Task: estimate the SevenNet-l3i5 (machine-learned potential) result for Se₅SiY₅ [C2/m, monoclinic] (remark: without LO-TO splitting).
Answer: highest-frequency Γ mode without LO–TO splitting 310 cm^-1

Task: estimate the DFT-PBEsol result for intermetallic Nb₃WMo₂ [Cmmm, orthorhombic] (remark: without LO-TO splitting).
Answer: highest-frequency Γ mode without LO–TO splitting 263 cm^-1

Q: What does DFT-PBEsol give for intermetallic Ba₂SnBi₂ [P4/mbm, tetragonal] (remark: without LO-TO splitting)?
A: The highest-frequency Γ mode without LO–TO splitting is 115 cm^-1.

Q: What does PET-MAD-S 1.6 (machine-learned potential) give for CsKZn₂As₂ (cesium potassium zinc arsenide) [P-3m1, trigonal] (remark: without LO-TO splitting)?
A: The highest-frequency Γ mode without LO–TO splitting is 232 cm^-1.

Task: estimate the DFT-PBEsol result for Nb₂Ti₃C₅ (niobium titanium carbide) [C2/m, monoclinic] (remark: without LO-TO splitting).
Answer: highest-frequency Γ mode without LO–TO splitting 704 cm^-1

Q: What does PET-OMat-S (machine-learned potential) give for intermetallic Rh₂NiAl [Fm-3m, cubic] (remark: without LO-TO splitting)?
A: The highest-frequency Γ mode without LO–TO splitting is 299 cm^-1.

Task: estimate the PET-MAD-S 1.6+D3(BJ) (machine-learned potential) result for Li2BaSrSb2 [P-3m1] (remark: without LO-TO splitting).
Answer: highest-frequency Γ mode without LO–TO splitting 349 cm^-1

Q: What does SevenNet-0 (machine-learned potential) give for V₃C (vanadium carbide) [Pnma, orthorhombic] (remark: without LO-TO splitting)?
A: The highest-frequency Γ mode without LO–TO splitting is 569 cm^-1.

Q: What does PET-OMat-S (machine-learned potential) give for intermetallic SrZnGa₂Sn [Imm2, orthorhombic] (remark: without LO-TO splitting)?
A: The highest-frequency Γ mode without LO–TO splitting is 203 cm^-1.

Q: What does rVV10 give for HfSeTe₃Zr [Cm, monoclinic] (remark: without LO-TO splitting)?
A: The highest-frequency Γ mode without LO–TO splitting is 206 cm^-1.

Q: What does PET-OMat-S (machine-learned potential) give for AlBInP₃ [Pmn2₁, orthorhombic] (remark: without LO-TO splitting)?
A: The highest-frequency Γ mode without LO–TO splitting is 670 cm^-1.

Q: What does DFT-PBEsol give for Mg₂Sc₂MnS₆ (magnesium scandium manganese sulfide) [C2/m, monoclinic] (remark: without LO-TO splitting)?
A: The highest-frequency Γ mode without LO–TO splitting is 329 cm^-1.

Q: What does DFT-PBEsol give for La8AuZn2 [C2/m] (remark: without LO-TO splitting)?
A: The highest-frequency Γ mode without LO–TO splitting is 140 cm^-1.

Task: estimate the DFT-PBEsol result for intermetallic Ca₆IrAg₅ [Cmmm, orthorhombic] (remark: without LO-TO splitting).
Answer: highest-frequency Γ mode without LO–TO splitting 209 cm^-1

Task: estimate the DFT-PBEsol result for intermetallic TiMnIrZn [F-43m, cubic] (remark: without LO-TO splitting).
Answer: highest-frequency Γ mode without LO–TO splitting 261 cm^-1

Q: What does DFT-PBEsol give for Na₂Li₂HfO₄ (sodium lithium hafnium oxide) [C2/m, monoclinic] (remark: without LO-TO splitting)?
A: The highest-frequency Γ mode without LO–TO splitting is 632 cm^-1.